Computed values

1. a free-standing (001) film of 6 cation layers cut from monoclinic (P21/c) HfO2, 2×1 cell, bare, doped with 2 La for Hf and 1 O vacancy per 53 Å² cell, dopants in the outermost cation layer: r2SCAN+rVV10 (remark: not checked against measurements; includes a lasting rearrangement of the host) average bond-vector distortion on doping, cation layer 1 counted from the dopant side 0.86 Å, average bond-vector distortion on doping, cation layer 2 counted from the dopant side 0.20 Å, average bond-vector distortion on doping, cation layer 3 counted from the dopant side 0.08 Å, average bond-vector distortion on doping, cation layer 4 counted from the dopant side 0.04 Å, average bond-vector distortion on doping, cation layer 5 counted from the dopant side 0.02 Å, average bond-vector distortion on doping, cation layer 6 counted from the dopant side 0.01 Å